Calculated properties

Within DFT (PBEsol), TlSe-type TlS is found to have an energy of formation of -0.21 eV per atom. When it is measured, the formation enthalpy is -52.72 kJ/mol (298 K).

Within HSE06 hybrid DFT, a (11-20)-oriented surface of BeZn3S2Se2 (R3m, rhombohedral) (3.8 Å thick layer) is found to have a calculated band gap of 4.03 eV.

BaAg2Sb2 (P4/nmm) was studied in r²SCAN+SOC, where its volume equals 27.3 Å³ per atom.

Within rMS-RPBEl, RbGaP (C2/m) (remark: doubtful: it includes the strain energy of another functional's geometry) is found to have an energy of formation of -0.33 eV per atom.

A (100)-oriented surface of PbFCl-type BaFI (13.8 Å thick layer) was studied in HSE06@PBE, where its ionization potential equals 5.81 eV.

The neutral point defect H_i in ZrTiSnS6 (P3m1, trigonal) (36-atom host supercell) was studied in HSE06+D3(BJ), where its calculated gap between filled and empty levels equals 0.000 eV.

WPt12Al3 (P4/mmm) was studied in r2SCAN meta-GGA, where its lattice constant a equals 3.911 Å and its lattice constant c equals 15.63 Å.

A (0001)-oriented surface of CoNi2Al4 (R-3m, rhombohedral) (12.9 Å thick layer) was studied in HSE06 hybrid DFT (remark: doubtful: it includes the strain energy of another functional's geometry), where its surface energy equals 1.76 J/m².